- Fe2(C2O4)(HPO4)2·2H2O (space group P-1): r²SCAN+U+rVV10 shifted to the HSE06 gap onset of direct absorption at 1 per μm 4.16 eV, theoretical onset above band gap 0.03 eV, onset of direct absorption at 10 per μm 4.21 eV, direct absorption at 589 nm 0.00 per μm, efficiency of an ideal solar cell 0.5 μm thick by direct absorption 0.0 %